First-principles data

Compound & Space group & Theory & Formation energy [eV per atom] \\
\hline
Rb2TiO8P2 & Pnma & r2SCAN meta-GGA & -2.66 \\